CCSD(T)//ωB97X-D3(BJ) run on gas-phase dissociative ionization e⁻ + MoMe(CO)3 → MoMe(CO)2⁺ + CO + 2 e⁻ (remark: not checked against measurements) finished: thermochemical threshold energy at 0 K = 8.83 eV
collision-limit rate theory on PW6B95-D3(BJ)//ωB97X-D3(BJ) run on the gas-phase ligand exchange NbF5 + BH3 → NbHF4 + BH2F (remark: not checked against measurements; no saddle was found, and the real rate may be far lower) finished: log10 of an upper bound on the rate constant in cm³ molecule⁻¹ s⁻¹ (100 °C, high-pressure limit) = -9.4, log10 of an upper bound on the rate constant in cm³ molecule⁻¹ s⁻¹ (200 °C, high-pressure limit) = -9.3, log10 of an upper bound on the rate constant in cm³ molecule⁻¹ s⁻¹ (300 °C, high-pressure limit) = -9.2, log10 of an upper bound on the rate constant in cm³ molecule⁻¹ s⁻¹ (400 °C, high-pressure limit) = -9.2
harmonic transition-state theory on optB88-vdW//rev-vdW-DF2 run on MoO(CH₂CHCH₂)(ads) → MoO(ads) + CH₂CHCH₂(ads) on Mo(321) (remark: the same calculation in rev-vdW-DF2 missed its lab check on barriers) finished: log10 of the forward rate constant in s⁻¹ (200 °C) = 8.1, log10 of the forward rate constant in s⁻¹ (300 °C) = 8.9, log10 of the forward rate constant in s⁻¹ (400 °C) = 9.6, log10 of the backward rate constant in s⁻¹ (300 °C, per site at unit coverages) = 5.1
DFT (r2SCAN) run on beta-Si3N4 (space group P63/m), Pb on Si's site, charge 0, atom: N with 3 Si at 1.76 Å, 2.9 Å from the defect finished: Bader charge of N (ground state) = -2.31 e, change in the Bader charge of N (from the perfect crystal) = 0.00 e
DFT (r2SCAN) run on amorphous In-Ga-Zn oxide (In:Ga:Zn = 10:1:1), O atom (bonded to 3 In and 1 Ga; to 2 In, 1 Ga and 1 Zn without the defect; 3.68 Å from the defect) at an O vacancy (charge +2; the missing O was bonded to 2 In and 1 Ga; nearest metals In at 2.0 Å, In at 2.2 Å, Ga at 2.3 Å, In at 3.6 Å and Zn at 3.8 Å) (remark: such values missed their lab check; a learned potential made the glass; includes a lasting rearrangement of the glass) finished: quadrupole coupling C_Q of ¹⁷O = 1.67 MHz, field-gradient asymmetry η = 0.49
r2SCAN+rVV10 run on hydroxylated (0001) surface of α-quartz SiO₂ with 9.7 geminal Si-OH groups per nm², etch step (*O)2SiF2 + CH2F2(g) → (*O)SiF3 + *OCH2F (CH2F2 breaking the Si-O back bond), 1.44 nm² cell (remark: not checked against measurements) finished: adsorption energy before reaction (negative if bound) = -0.39 eV, reaction energy (from the separated reactants to the product) = 1.20 eV, reaction energy (from the separated reactants to the product, at the best site found) = 0.34 eV
ωB97M-V/SMD//B3LYP-D4 run on aqueous cleavage of the Si-Si bond of Si(SiH3)(CH3)(OH)-SiH3 (a cluster model of silicon with carbon) by water, 3 further explicit waters, in pure water, direct path with no adduct (remark: this method missed its lab check; in ωB97M-V/SMD it lies below a neighboring minimum, so is no barrier from that side) finished: Gibbs energy of the second transition state relative to the separated reactants (2 H transfers, 25 °C) = 77.9 kJ/mol
HSE06 ΔSCF on r2SCAN+rVV10 geometries run on amorphous HfO₂ surface with F at an areal density of 6.7 atoms/nm², surface Hf atom (bonded to 5 F and O; 1.8 Å below the surface's top heavy atom) (remark: its lab check passed, but had no case like this; one small patch, and a learned potential made the glass; the surface is metastable, as it has a lower form; less sure for a transition metal in a compound) finished: core-level Hf 4f7/2 binding-energy shift (relative to the substrate's own line) = 1.65 eV